Calculated properties

- Zn4SrBa [P6/mmm, no. 191]: GGA-PBEsol resistivity–mean free path product in the basal plane 11.33 10⁻¹⁶ Ω m², product of resistivity and electron mean free path along the c direction 19.57 10⁻¹⁶ Ω m², Poisson's ratio from the Hill-averaged bulk and shear moduli 0.377, isotropic aggregate VP 3.075 km/s, isotropic aggregate VS 1.368 km/s, Debye temperature derived from elastic moduli 156.4 K